{"formula": "Ca2Ga2S5", "sg": "P-3m1", "xc": "BEEF-vdW", "atomic volume [Å³/atom]": 24.1}
{"formula": "NbNiSn", "sg": "F-43m", "xc": "HSE", "remark": "doubtful: it includes the strain energy of another functional's geometry", "ΔH_f [eV atom⁻¹]": -0.20}
{"formula": "Mg2NbPd3", "sg": "P4/mmm", "xc": "r²SCAN", "atomic volume [Å³/atom]": 15.7}
{"formula": "BeZn5Te6", "sg": "P3m1", "xc": "EV93", "calculated minimum direct energy gap [eV]": 1.955}